r2SCAN gives a complex of a B dopant on a Ga site and Be in an interstitial position in wurtzite GaN (P63mc) (charge 0, C1 but nearly Cs symmetry, local vibrational mode: the highest of 13, mainly a stretch of N-B) a share of the mode's kinetic energy (on the defect's B) of 0.59, a share of the mode's kinetic energy (on an N 1.43 Å from the defect's B) of 0.36, a share of the mode's kinetic energy (on the defect's Be) of 0.03 and an angle of the motion from the c axis (for the defect's B) of 8 degrees. r2SCAN predicts that a complex of a N dopant on an O site and a P dopant on a Ge site in α-quartz GeO2 (P3121) (charge 0, C1 symmetry, local vibrational mode: the 3rd highest of 7, shared by the defect's P and N, in a phonon gap) has a share of the mode's kinetic energy (on the defect's N) of 0.34, a share of the mode's kinetic energy (on the defect's P) of 0.27, a share of the mode's kinetic energy (on an O 1.58 Å from the defect's P, the highest in share of 3 such) of 0.16, a share of the mode's kinetic energy (on a Ge 1.75 Å from the defect's N) of 0.08, a share of the mode's kinetic energy (on an O 1.58 Å from the defect's P, the 2nd highest in share of 3 such) of 0.05 and a share of the mode's kinetic energy (on an O 1.58 Å from the defect's P, the 3rd highest in share of 3 such) of 0.04. r2SCAN gives a vacancy of P next to interstitial H in zinc-blende GaP (F-43m) (charge 0, C2v symmetry, local vibrational mode: the 2nd highest of 3, a bend or wag of H across its bonds to Ga and Ga) (remark: the cell may be too small; may depend on the cell's size and k-points) a share of the mode's kinetic energy (on the defect's H) of 0.99 and an angle of the motion from a ⟨100⟩ direction (for the defect's H) of 1 degrees. r2SCAN predicts that a complex of a Ga dopant on a Si site and Si on the C site in 4H-SiC (4H polytype, charge 0, Cs symmetry, local vibrational mode: the 2nd highest of 2, in a phonon gap) has a share of the mode's kinetic energy (on the defect's Si) of 0.43, a share of the mode's kinetic energy (on a Si 2.15 Å from the defect's Si, the highest in share of 3 such) of 0.27, a share of the mode's kinetic energy (on a Si 2.15 Å from the defect's Si, the 2nd highest in share of 3 such) of 0.13, a share of the mode's kinetic energy (on a Si 2.15 Å from the defect's Si, the 3rd highest in share of 3 such) of 0.05 and an angle of the motion from the c axis (for the defect's Si) of 69 degrees. r2SCAN predicts that a complex of a S dopant on an O site and the Zn vacancy in wurtzite ZnO (charge 0, Cs symmetry, local vibrational mode: the highest of 4 found about its light atoms, mainly a stretch of O-S) (remark: may lie within the host's longitudinal optical band) has a share of the mode's kinetic energy (on an O 1.75 Å from the defect's S) of 0.45, a share of the mode's kinetic energy (on the defect's S) of 0.20, a share of the mode's kinetic energy (on a nearby O) of 0.09 and an angle of the motion from the c axis (for the defect's S) of 27 degrees. r2SCAN predicts that Al on La's site next to Ge on La's site in hexagonal La2O3 (P-3m1) (charge -1, C1 but nearly Cs symmetry, local vibrational mode: the 2nd highest of 4, mainly a stretch of O-Al) has a share of the mode's kinetic energy (on an O 1.79 Å from the defect's Al) of 0.51, a share of the mode's kinetic energy (on the defect's Al) of 0.23, a share of the mode's kinetic energy (on an O 1.83 Å from the defect's Al) of 0.14, a share of the mode's kinetic energy (on an O 1.77 Å from the defect's Al) of 0.07 and an angle of the motion from the c axis (for the defect's Al) of 81 degrees. r2SCAN predicts that a complex of a N dopant on an O site and the In vacancy in bixbyite In2O3 (charge 0, C1 symmetry, local vibrational mode: the highest of 2, mainly a stretch of O-N) has a share of the mode's kinetic energy (on the defect's N) of 0.55, a share of the mode's kinetic energy (on an O 1.25 Å from the defect's N) of 0.45 and an angle of the motion from a ⟨110⟩ direction (for the defect's N) of 4 degrees.